amorphous InGaZnO$_4$ generated with a cooling rate of 270 K/ps, In atom (with a share of the trapped electrons; neighbours O at 2.16, 2.22, 2.23 and 2.34 Å; nearest metal Zn at 2.61 Å; 1.88 Å from the defect) at an O vacancy with one H 3.6 Å away (charge -1; as H on metal; the missing O was bonded to 2 In and 1 Ga; the metals nearest to the vacant site are Zn at 1.5 Å, In at 1.9 Å, Zn at 2.1 Å, Zn at 2.6 Å and Ga at 3.0 Å) by HSE06 ΔSCF on r2SCAN geometries (remark: not checked against measurements; a learned potential made the glass; metals trap two of the electrons, and in HSE06 such forms are almost never as stable as charge +1; includes a lasting rearrangement of the glass; without the cell's charged background, about 0.2 eV higher per unit of positive charge) -> ΔE$_B$(In 3d) with respect to the pristine-film In average -0.13 eV
amorphous indium zinc oxide with an atomic In:Zn ratio of 2:1, In atom (with a share of the trapped electrons; neighbours O at 2.08, 2.22, 2.36 and 2.56 Å; nearest metal Zn at 3.11 Å; 2.16 Å from the defect) at interstitial H (charge -1; as a hydroxyl; nearest metals In at 2.2 Å, In at 2.5 Å, Zn at 2.5 Å, In at 2.9 Å and Zn at 3.2 Å) by HSE06 ΔSCF on r2SCAN geometries (remark: not checked against measurements; a learned potential made the glass; it may ionize in a larger cell; metals trap two of the electrons, and in HSE06 such forms are almost never as stable as charge +1; without the cell's charged background, about 0.2 eV higher per unit of positive charge) -> ΔE$_B$(In 3d) with respect to the pristine-film In average -0.85 eV
amorphous In-Ga oxide (In:Ga = 1:2), In atom (neighbours O at 2.06, 2.15, 2.18, 2.19, 2.20 and 2.29 Å; nearest metal Ga at 3.00 Å; 3.15 Å from the defect) at interstitial H (charge +1; as a hydroxyl; nearest metals Ga at 2.5 Å, Ga at 2.6 Å, Ga at 2.8 Å, Ga at 2.9 Å and In at 3.1 Å) by r2SCAN ΔSCF (remark: not checked against measurements; a learned potential made the glass; includes a lasting rearrangement of the glass; without the cell's charged background, about 0.2 eV higher per unit of positive charge) -> ΔE$_B$(In 3d) with respect to the pristine-film In average -0.18 eV
amorphous In-Ga-Zn oxide (In:Ga:Zn = 3:1:2), In atom (with a share of the trapped electrons; neighbours O at 2.14, 2.14, 2.23, 2.56 and 2.62 Å; nearest metal In at 3.05 Å; 1.74 Å from the defect) at an O vacancy with one H 2.0 Å away (charge -1; as H on metal; the missing O was bonded to 3 In; the metals nearest to the vacant site are In at 1.7 Å, In at 1.7 Å, In at 2.2 Å, Ga at 3.6 Å and Ga at 3.6 Å) by r2SCAN ΔSCF (remark: not checked against measurements; a learned potential made the glass; metals trap two of the electrons, and in HSE06 such forms are almost never as stable as charge +1; without the cell's charged background, about 0.2 eV higher per unit of positive charge) -> ΔE$_B$(In 3d) with respect to the pristine-film In average -0.51 eV
amorphous phase of In-Ga-Zn-O with 3:1:1 cation stoichiometry, In atom (neighbours O at 2.07, 2.08, 2.10, 2.13 and 2.23 Å; nearest metal Zn at 3.05 Å; 2.74 Å from the defect) at interstitial H (charge +1; as a hydroxyl; nearest metals In at 2.6 Å, Ga at 2.7 Å, In at 2.7 Å, In at 2.9 Å and In at 3.0 Å) by LAK ΔSCF on r2SCAN geometries (remark: not checked against measurements; a learned potential made the glass; without the cell's charged background, about 0.2 eV higher per unit of positive charge) -> ΔE$_B$(In 3d) with respect to the pristine-film In average 0.49 eV